Simulation summary

At the DFT-HSE06 level, Fe on Zr's site in monoclinic ZrO2 in P21/c (charge -2, spin 2, about C1 symmetry, nucleus: O with 3 Zr at 2.09 to 2.21 Å and 1 Fe at 2.29 Å, 2.29 Å from the atom with the most spin) shows a ¹⁷O isotropic hyperfine coupling constant of -6.68 MHz, an electron–nuclear dipolar coupling constant T for ¹⁷O (A∥ = A_iso + 2T) of -1.66 MHz, a ¹⁷O nuclear quadrupole coupling e²Qq/h of 0.46 MHz, an EFG asymmetry parameter η of 0.46, a N↑ − N↓ in the atom's Voronoi cell of 0.028 electrons and a s contribution to the site's PAW-sphere spin magnetisation of 0.003 electrons.
According to DD-PBE0 on HSE06 geometries, a Pb_Hf center in monoclinic hafnium oxide (charge +1, spin 1/2, about C1 symmetry, nucleus: O with 3 Hf at 2.04 to 2.16 Å, 2.72 Å from the atom with the most spin) has a ¹⁷O isotropic hyperfine coupling constant of -11.9 MHz, an electron–nuclear dipolar coupling constant T for ¹⁷O (A∥ = A_iso + 2T) of -13.4 MHz, a ¹⁷O nuclear quadrupole coupling e²Qq/h of -1.58 MHz and a N↑ − N↓ in the atom's Voronoi cell of 0.078 electrons.
At the DD-PBE0 on HSE06 geometries level, an O_i-La_Al pair in alpha-alumina (charge +1, spin 1/2, about C1 symmetry, nucleus: O with 3 Al at 1.84 to 1.95 Å and 1 La at 2.52 Å, 3.34 Å from the atom with the most spin) shows a ¹⁷O isotropic hyperfine coupling constant of -13.6 MHz, an electron–nuclear dipolar coupling constant T for ¹⁷O (A∥ = A_iso + 2T) of -7.63 MHz, a ¹⁷O nuclear quadrupole coupling e²Qq/h of 2.67 MHz and a N↑ − N↓ in the atom's Voronoi cell of 0.042 electrons.